ScSn2 [I41/amd] / r²SCAN / colour CIELAB (L*): 81 / colour CIELAB (a*): 2 / colour CIELAB (b*): 3 / colour CIELAB (C*): 3
CaTi$_2$Rh$_2$ [I4/mmm, tetragonal] / r²SCAN / colour CIELAB (L*): 72 / colour CIELAB (a*): 5 / colour CIELAB (b*): 0.00 / colour CIELAB (C*): 5
Cu$_3$Ag [R-3m, rhombohedral] / r²SCAN / colour CIELAB (L*): 87 / colour CIELAB (a*): 1 / colour CIELAB (b*): 11 / colour CIELAB (C*): 11
Ca$_2$Au$_4$Al$_3$ [Cmce, orthorhombic] / r²SCAN / colour CIELAB (L*): 87 / colour CIELAB (a*): -1 / colour CIELAB (b*): 3 / colour CIELAB (C*): 3